| crystal | space group | system | method | volume [Å^3/atom] |
|---|---|---|---|---|
| In2CuSbS2 | I-4m2 | - | PBE+D3(BJ) | 25.4 |
| HfTa4C5 | C2/m | - | PET-OMAD-S (machine-learned potential) | 11.2 |
| InGa2P3 | Cmc21 | - | DFT-PBE | 22.6 |
| Al2Rb2SO3 | R-3m | - | DFT-PBE | 20.6 |
| ordered Hf0.75Zr0.25C | R-3m | -1.5% uniaxial strain along [0001] | PET-OMat-S (machine-learned potential) | 12.6 |
| Ta3NbV2N6 | P321 | +0.8% biaxial strain in the (0001) plane | PET-OMat-S (machine-learned potential) | 11.0 |
| ordered Ga0.5Al1.5O3 | Pm | +1.6% biaxial strain in the (001) plane | DFT-PBEsol | 9.7 |
| AlB2N3 | Cm | +2% uniaxial strain along [001] | DFT-r2SCAN | 8.7 |